{"formula": "CuTi5Sb2", "sg": "C2/c, no. 15", "xc": "r2SCAN meta-GGA", "lattice parameter a [Å]": 11.59, "unit-cell parameter b [Å]": 10.40, "c-axis lattice parameter [Å]": 5.127}
{"formula": "Al2Zr3(100) slab", "sg": "P4_2/mnm, no. 136", "case": "3.8 Å film", "xc": "r2SCAN meta-GGA", "surface formation energy [J m-2]": 2.0}
{"formula": "Fe4Pd4Ni", "sg": "I4/mmm", "xc": "r2SCAN meta-GGA", "DOS within ~0.2 eV of E_F [states/eV per atom]": 0.864, "spin polarization near E_F [%]": -71.17, "largest on-site spin moment [μ_B]": 3.114}
{"formula": "2H-NiBaO3", "case": "Ti_{Ni}, 1 in 6", "xc": "PBEsol+SOC", "theoretical largest energy gap near the Fermi level [eV]": 1.213, "theoretical HOMO-LUMO gap [eV]": 1.213}